Sr3B14F6 (Cmcm) | HSE06 | computed minimum vertical gap between the valence and conduction bands: 1.22 eV
In4Sb3As (P-43m), (110) surface | r2SCAN+rVV10 | E_surf: 0.57 J/m^2
ZrTi2Ni3As (Cmcm) | r2SCAN | average volume per atom: 14.8 Å^3/atom
W2FePd (Pmm2) | r2SCAN | maximum atomic magnetic moment μ_max: 2.65 μB | saturation magnetic polarisation Js: 0.00 T | absolute DOS spin polarization at EF: 0.00 % | energy change from FM to the most stable non-FM ordering: -83 meV per magnetic atom
YV4O8 (P21/c) | r2SCAN | mass density: 4.99 g/cc | E_compound − E_competing phases: -7 meV/atom | cohesive energy Ec: 6.44 eV/atom | density of states at the Fermi level: 0.18 per eV per atom
Bi2MgSnO8 (Imm2) | r2SCAN+rVV10 | mass density: 7.62 g/cc | E_compound − E_competing phases: 37 meV/atom | cohesive energy Ec: 4.32 eV/atom
NdNiSb (F-43m) | r2SCAN | mass density: 7.90 g/cc | E_compound − E_competing phases: 27 meV/atom
Ti8VCo (P4/m) | r2SCAN | modulus of elasticity in shear: 47 GPa | tensile modulus: 124 GPa